First-principles data

Formula, System, Theory, Remark, Quadrupole coupling C_Q of ¹⁷O [MHz]
low-density a-InGaZnO4 model with ρ = 5.53 g·cm⁻³, "O atom (bonded to 3 In and 1 Zn at 1.98 to 2.27 Å), no defects, quench #5", r²SCAN with semicore states, "such values missed their lab check; a learned potential made the glass; the sign means little, as η is near 1", 2.06